DFT results

KHF2 (I4/mcm), +0.75% uniaxial strain along [100] by DFT-PBE (remark: doubtful) => orientationally averaged effective hole mass (harmonic average) 4.662 m0
Sr$_5$Ge$_3$H (I4/mcm) by PET-OMAD-S (machine-learned potential) => cell volume per atom 27.8 Å³ per atom
VSe$_2$, 2D sheet by DFT-PBE => magnetic moment per atom 0.33 μB/atom
Ni$_3$PdGe$_2$Si$_2$ (Pm) by DFT-PBE => DOS near E$_F$ (about ±0.2 eV) 0.339 states/eV per atom
HfSTe, 2D sheet by r²SCAN+D3(BJ)-ATM => average in-plane Young's modulus of the sheet 66.77 N/m
VSSe (P-6m2), at the lattice parameters of NbSSe by PBE+D3(BJ) => DOS near E$_F$ (about ±0.2 eV) 0.495 states/eV per atom, spin polarization ratio near the Fermi energy -55.32 %, largest on-site spin moment 0.920 μ_B
Ba$_2$H$_3$NO$_6$ (P-62m), [0001] axis strained uniaxially by +2% by GW (G0W0@PBE) => calculated direct band gap 5.804 eV
NbScO$_4$ (Cmmm), applied [100]–[001] shear of +2.4% by AM05 => average electron effective mass 0.82 m0
Ag$_4$Co (P-1) by revPBE (remark: doubtful: it includes the strain energy of another functional's geometry) => E$_{form}$ 0.35 eV atom⁻¹
wurtzite ZnSe, +1.5% biaxial strain parallel to (0001), zero out-of-plane strain by DFT-PBEsol => minimum optical phonon frequency ω$_{min}$ at the Γ point (imaginary modes negative) 51.24 1/cm
BeBaTe$_2$ (R-3m) by revPBE (remark: doubtful: the cell is unstable against strain in DFT) => G$_{Hill}$ 28.79 GPa, isotropic Young's modulus in the Voigt–Reuss–Hill (VRH) scheme 74.84 GPa, elastic tensor component C$_{11}$ 102.5 GPa, elastic tensor component C$_{12}$ 39.86 GPa, elastic tensor component C$_{13}$ 46.13 GPa, elastic tensor component C$_{33}$ 91.71 GPa
ordered Hf$_{0.4}$Zr$_{0.6}$S$_2$ (R-3m) by DFT-PBE => E$_{form}$ -1.25 eV atom⁻¹
Eu2NiIn8 (P4/mmm) by PBE+U => largest on-site spin moment 6.720 μ_B
TiW$_2$ (I4/mmm) by SevenNet-0 (machine-learned potential) => cell volume per atom 15.9 Å³ per atom
ordered KTa$_{0.5}$Nb$_{0.5}$O$_3$ (Pm), biaxially strained by -1.5% in the (001) plane by PET-MAD-S 1.6 (machine-learned potential) => strain energy per atom 4.149 meV atom⁻¹, average in-plane stress (tensile positive) -3.573 GPa
FeCo (Cmmm) by DFT (LDA) (remark: doubtful: it includes the strain energy of another functional's geometry) => E$_{form}$ 0.05 eV atom⁻¹
MnFePtNi (Cmmm) by DFT-r2SCAN => calculated bandgap 0.00 eV
InSc$_4$Y$_2$N$_7$ (R3m) by DFT (LDA) (remark: doubtful: the gap is so narrow that the bands may be inverted) => orientationally averaged effective hole mass (harmonic average) 0.621 m0
TiCuBaO$_4$ (I4mm), pressurized to 8 GPa by r²SCAN+rVV10 (remark: doubtful) => DOS near E$_F$ (about ±0.2 eV) 0.090 states/eV per atom
ordered Cd$_{0.75}$Mg$_{0.25}$Se (Cmmm) by DFT-PBEsol => D$_{calc}$ 6.414 g/cm^3, average nearest-neighbor distance 2.783 Å, unit-cell parameter a 7.912 Å, length of lattice vector b 11.20 Å, c lattice constant 3.959 Å, ⟨d$_{NN}$⟩ (Mg site, 2-fold coordination) 2.766 Å
YSiGeNbO$_8$ (I-4m2) by DFT (LDA) => minimum optical phonon frequency ω$_{min}$ at the Γ point (imaginary modes negative) 87.44 1/cm
TaNbRu6 (P4/mmm) by PET-OMat-S (machine-learned potential) => minimum optical phonon frequency ω$_{min}$ at the Γ point (imaginary modes negative) 101.0 1/cm
fluorite-type CoSi$_2$ (Fm-3m), pressurized to 2 GPa by rSCAN => calculated bandgap 0.00 eV
cuprite-type Ag$_2$O by DFT-PBE (remark: doubtful: the gap is so narrow that the bands may be crossed or inverted) => calculated direct band gap 0.039 eV; vs observed: band gap 1.2 eV (300 K)